solid Nb(C9H18N)4 (C9H18N has SMILES CC(C)(C)C(=[N-])C(C)(C)C), molecular crystal, space group Pnna, 4 formula units per primitive cell
functional: rev-vdW-DF2
average Nb–N bond length: 1.941 Å
min. intermol. H-H dist.: 2.00 Å
shortest intermolecular C···H distance: 2.91 Å
min. intermol. C-C dist.: 3.69 Å